Computed values

Within HSE06, the Ca-Ca pair (Ca_Al–Ca_Al) in AlN (charge -1, spin 1/2, about Cs symmetry, nucleus: N with 4 Al at 1.87 to 1.91 Å, 2.83 Å from the atom with the most spin, mean of 2 alike) is found to have an isotropic ¹⁴N hyperfine coupling a of 3.94 MHz, an axial ¹⁴N hyperfine coupling b (A∥ = a + 2b) of 2.53 MHz, a quadrupole coupling eQVzz/h of ¹⁴N of 0.20 MHz, a field-gradient asymmetry η of 0.37, a net spin on the atom (in its Voronoi cell) of 0.043 electrons and a net s spin on the atom (in its PAW sphere) of 0.002 electrons.